Within r2SCAN, for the best-conducting or the mean polarisation, MoSc₂ [Cmcm] (remark: above a zero of ε1 at 0.87 eV that is too damped to count) is found to have an energy of the lowest plasmon for the best-conducting or the mean polarisation of 12.26 eV.